DFT results

Crystal & Symmetry & Functional & Result \\
\hline
cubic PtAgSb & F$\bar{4}$3m & r2SCAN meta-GGA & free-carrier plasma frequency 6.82 eV; RMS Fermi velocity 9.01 ×10⁵ m/s; product of resistivity and mean free path 9.61 ×10⁻¹⁶ Ω m² \\
monoclinic La$_4$IrSe$_2$S & P2/m & r2SCAN+rVV10 & free-carrier plasma frequency 2.54 eV; RMS Fermi velocity 3.36 ×10⁵ m/s; product of resistivity and mean free path 27.2 ×10⁻¹⁶ Ω m²; minimum plasma frequency 2.03 eV; largest principal value of ω$_p$ 3.14 eV; resistivity × MFP along the best axis 18.4 ×10⁻¹⁶ Ω m² \\
monoclinic Ca$_2$ScIrO$_6$ & P2$_1$/c & r2SCAN meta-GGA & free-carrier plasma frequency 1.76 eV; RMS Fermi velocity 2.06 ×10⁵ m/s; product of resistivity and mean free path 35.7 ×10⁻¹⁶ Ω m²; minimum plasma frequency 1.61 eV; largest principal value of ω$_p$ 1.88 eV; resistivity × MFP along the best axis 31.5 ×10⁻¹⁶ Ω m² \\
tetragonal VRh$_4$CuGa$_2$ & P4/mmm & r2SCAN meta-GGA & free-carrier plasma frequency 2.99 eV; RMS Fermi velocity 3.61 ×10⁵ m/s; product of resistivity and mean free path 21.5 ×10⁻¹⁶ Ω m²; minimum plasma frequency 2.79 eV; largest principal value of ω$_p$ 3.35 eV; resistivity × MFP along the best axis 17.1 ×10⁻¹⁶ Ω m² \\